| crystal | case | functional | remark | result |
|---|---|---|---|---|
| HfO2-covered Si(001) | Hf atom (bonded to 7 O at 2.04 to 2.36 Å; 3.1 Å from the defect's centre; 3.0 Å into the amorphous HfO2 from the interface) at an O vacancy with added 2 H (charge 0; at the interface) in a stack | r2SCAN ΔSCF on HSE06 geometries | atoms' shifts narrowly missed their lab check; one small model of the interface; the frozen core made Hf's shifts 21% too large in test molecules | Hf 4f binding energy shift relative to the average inside the defect-free amorphous HfO2 -0.12 eV |
| m-HfO2(001)/a-SiO2 heterostructure | Hf atom (bonded to 6 O at 2.00 to 2.14 Å; 2.3 Å from the defect's centre; 4.2 Å into the monoclinic HfO2 from the interface) at an O vacancy (charge +2; 2.5 Å into the monoclinic HfO2 from the interface) in a stack | HSE06 ΔSCF | atoms' shifts narrowly missed their lab check; one small model of the interface; the frozen core made Hf's shifts 21% too large in test molecules | E_B(Hf 4f, with defect) − E_B(Hf 4f, same atom without defect) 0.32 eV |
| amorphous HfO2 on an amorphous InGa3Zn2O8 substrate | Hf atom (bonded to 1 F at 1.95 Å and 5 O at 1.98 to 2.40 Å; bonded to the added F; 0.6 Å into the amorphous HfO2 from the interface) at an O vacancy with added 2 F (charge 0; 1.4 Å into the amorphous InGa3Zn2O8 from the interface) in a stack | PBEsol ΔSCF on HSE06 geometries | atoms' shifts narrowly missed their lab check; one small model of the interface; includes a wider rearrangement of the stack; the frozen core made Hf's shifts 21% too large in test molecules | Hf 4f binding energy shift relative to the average inside the defect-free amorphous HfO2 0.24 eV; initial-state term of the Hf 4f XPS chemical shift, measured from the mean peak position within the amorphous HfO2 layer of the model without the defect 0.11 eV; Hf 4f binding energy shift arising from final-state effects, relative to the average line inside the amorphous HfO2 in the absence of the defect 0.13 eV |
| amorphous HfO2 on an amorphous Al2O3 substrate | Hf atom (bonded to 6 O at 1.92 to 2.23 Å; 3.0 Å from the defect's centre; 5.9 Å into the amorphous HfO2 from the other interface) at interstitial H (charge +1; 4.7 Å into the amorphous HfO2 from the interface) in a stack | r2SCAN ΔSCF on HSE06 geometries | atoms' shifts narrowly missed their lab check; one small model of the interface; the frozen core made Hf's shifts 21% too large in test molecules | Hf 4f binding energy shift relative to the average inside the defect-free amorphous HfO2 -0.16 eV |
| W(001)/orthorhombic Hf0.5Zr0.5O2/W(001) stack | Hf atom (bonded to 5 O at 2.05 to 2.27 Å and 1 H at 2.22 Å; bonded to the added H; 2.0 Å into the orthorhombic Hf0.5Zr0.5O2 from the electrode's outer plane that the polarization points towards) at interstitial H (1.4 Å outside the electrode's outer plane that the polarization points towards) in a stack | PBEsol ΔSCF on r2SCAN geometries | atoms' shifts narrowly missed their lab check; one small model of the interface; without the defect, a final state screened by an electron from the metal, up to 1 eV under the poorly screened one; a final state screened by an electron from the metal, up to 1 eV under the poorly screened one; the frozen core made Hf's shifts 21% too large in test molecules | E_B(Hf 4f, with defect) − E_B(Hf 4f, same atom without defect) 0.13 eV; ΔE_B^initial(Hf 4f) vs. the same atom without the defect 0.09 eV; final-state (screening) contribution to the Hf 4f binding energy shift relative to the same atom in the defect-free structure 0.04 eV |
| HfO2 on Ge(001) | Hf atom (bonded to 6 O at 1.95 to 2.40 Å and 1 F at 2.43 Å; bonded to the added F; 2.2 Å into the amorphous HfO2 from the interface) at a Ge dangling bond (backed by three Ge) with added F (charge 0; at the interface) in a stack | PBEsol ΔSCF on HSE06 geometries | atoms' shifts narrowly missed their lab check; one small model of the interface; the frozen core made Hf's shifts 21% too large in test molecules | E_B(Hf 4f, with defect) − E_B(Hf 4f, same atom without defect) 0.16 eV; ΔE_B^initial(Hf 4f) vs. the same atom without the defect 0.14 eV; final-state (screening) contribution to the Hf 4f binding energy shift relative to the same atom in the defect-free structure 0.02 eV |
| 1L WS2 covered by amorphous HfO2 | Hf atom (bonded to 6 O at 1.95 to 2.68 Å; 2.5 Å from the defect's centre; 2.5 Å into the amorphous HfO2 from the interface) at an O vacancy (charge +2; 1.1 Å into the amorphous HfO2 from the interface) in a stack | r2SCAN ΔSCF on HSE06+D3(BJ) geometries | atoms' shifts narrowly missed their lab check; one small model of the interface; atoms move off their sites; the defect has rebonded away from its first site; the frozen core made Hf's shifts 21% too large in test molecules | E_B(Hf 4f, with defect) − E_B(Hf 4f, same atom without defect) 0.90 eV |
| m-HfO2 | defect pair of substitutional fluorine on the oxygen site and substitutional zirconium on the hafnium site, charge +1, on the O site with 3 Hf at 2.04 to 2.14 Å, atom: Hf with 6 O at 2.04 to 2.22 Å and 1 F at 2.18 Å, 2.2 Å from the defect | PBEsol ΔSCF on r2SCAN geometries | such values missed their lab check, which had only other elements; the frozen core may make Hf's shifts 10 to 20% too large | Hf 4f XPS chemical shift relative to the defect-free host 0.51 eV |